DFT results

Task: estimate the DFT-r2SCAN result for Cd3Zn2Te5 (I-4m2, No. 119) (remark: doubtful: two programs disagree under PBEsol).
Answer: one-third of the trace of the high-frequency dielectric tensor 7.703 and static refractive index n(0) averaged over directions 2.775

Q: What does DFT-r2SCAN give for GaIn2AlO4F4 (Cm, No. 8)?
A: The one-third of the trace of the high-frequency dielectric tensor is 2.892 and the static refractive index n(0) averaged over directions is 1.701.

Task: estimate the DFT-PBEsol result for B2AsP (P-4m2, No. 115) (2 + 2 superlattice) (remark: doubtful).
Answer: one-third of the trace of the high-frequency dielectric tensor 9.614 and static refractive index n(0) averaged over directions 3.101

Q: What does r2SCAN+D3(BJ)-ATM give for NbScO4 (I4_1/a, No. 88)?
A: The one-third of the trace of the high-frequency dielectric tensor is 5.172, the static refractive index n(0) averaged over directions is 2.274 and the birefringence (ne − no) is -0.130.

Q: What does DFT-r2SCAN give for AlCsSeS (Ama2, No. 40)?
A: The one-third of the trace of the high-frequency dielectric tensor is 3.176 and the static refractive index n(0) averaged over directions is 1.782.

Task: estimate the N12 result for Cd4BeS5 (I-4, No. 82) (at 2 GPa).
Answer: one-third of the trace of the high-frequency dielectric tensor 5.645, static refractive index n(0) averaged over directions 2.376 and birefringence (ne − no) 0.011

Task: estimate the DFT-PBEsol result for KCdSbBr6 (P312).
Answer: one-third of the trace of the high-frequency dielectric tensor 3.883, static refractive index n(0) averaged over directions 1.971 and birefringence (ne − no) -0.222

Task: estimate the DFT-PBEsol result for Zn3SrBa2O6 (C2, No. 5).
Answer: one-third of the trace of the high-frequency dielectric tensor 4.191 and static refractive index n(0) averaged over directions 2.047

Q: What does DFT-r2SCAN give for Au4CsRbP2 (I-4m2, No. 119)?
A: The one-third of the trace of the high-frequency dielectric tensor is 7.936 and the static refractive index n(0) averaged over directions is 2.817.

Q: What does DFT-r2SCAN give for HfSc2BaO6 (R3, No. 146)?
A: The one-third of the trace of the high-frequency dielectric tensor is 4.274, the static refractive index n(0) averaged over directions is 2.067 and the birefringence (ne − no) is -0.064.

Q: What does EV93 give for Na3TeF (Pm-3m, No. 221) (+2.4% uniaxial strain along [111])?
A: The one-third of the trace of the high-frequency dielectric tensor is 3.856, the static refractive index n(0) averaged over directions is 1.964 and the birefringence (ne − no) is 0.019.

Task: estimate the DFT-PBEsol result for alpha-GaAgO2 (R-3m, No. 166) (remark: doubtful).
Answer: one-third of the trace of the high-frequency dielectric tensor 6.338 and static refractive index n(0) averaged over directions 2.518

Task: estimate the AK13 result for cubic CaSiO3 perovskite (-1% uniaxial strain along [001]).
Answer: one-third of the trace of the high-frequency dielectric tensor 3.480, static refractive index n(0) averaged over directions 1.865 and birefringence (ne − no) -0.005
In the lab, unstrained CaSiO3 (wollastonite, P-1) shows a refractive index of 1.6 (at 589 nm) and a size of the birefringence of 0.014 (single crystal, at 589 nm).

Q: What does DFT-PBEsol give for PbTiBa2O6 (Amm2, No. 38) (remark: doubtful)?
A: The one-third of the trace of the high-frequency dielectric tensor is 5.884 and the static refractive index n(0) averaged over directions is 2.426.

Q: What does DFT-PBEsol give for Li2BaTe2 (I4/mmm) (remark: doubtful)?
A: The one-third of the trace of the high-frequency dielectric tensor is 6.959 and the static refractive index n(0) averaged over directions is 2.638.

Q: What does DFT-r2SCAN give for Rb3LuBr5Cl (P1)?
A: The one-third of the trace of the high-frequency dielectric tensor is 2.592 and the static refractive index n(0) averaged over directions is 1.610.